Formula	Space group	Case	Functional	Result
Ti2Zr2O	P4/mmm	-0.8% biaxial strain in the (110) plane	LAK	electronic density of states near the Fermi level (within about 0.2 eV) 0.961 states/eV per atom; strain energy 2.138 meV atom⁻¹; average in-plane stress (tensile positive) -2.180 GPa
B3AlN3Sb	Pm	-	optPBE-vdW	electronic density of states near the Fermi level (within about 0.2 eV) 0.144 states/eV per atom
Cu$_5$Zn$_2$Ga	I4/mmm	-	DFT-r2SCAN	electronic density of states near the Fermi level (within about 0.2 eV) 0.269 states/eV per atom
TiCoCu	Cmcm	-	vdW-DF-cx	electronic density of states near the Fermi level (within about 0.2 eV) 0.425 states/eV per atom
Fe$_5$Al$_3$	Im-3m	-	DFT (LDA)	electronic density of states near the Fermi level (within about 0.2 eV) 0.927 states/eV per atom; spin polarization near the Fermi level -39.83 %; maximum local spin moment 2.062 μB; magneto-crystalline anisotropy energy per atom (positive values indicate an easy axis) 0.000 meV atom⁻¹; magnetocrystalline anisotropy energy per unit volume (positive values favor an easy axis) 0.000 MJ/m³; orbital magnetic moment μ$_L$ of the most magnetic species 0.030 μB
Si$_5$CSn$_4$	R3m	under 1.5 GPa pressure	DFT-r2SCAN	electronic density of states near the Fermi level (within about 0.2 eV) 0.059 states/eV per atom
Mo4Cu3Ni3	P3m1	-	DFT-PBEsol	electronic density of states near the Fermi level (within about 0.2 eV) 0.859 states/eV per atom
Ba$_4$O$_3$	R-3m	under 4 GPa pressure	MS2	electronic density of states near the Fermi level (within about 0.2 eV) 0.348 states/eV per atom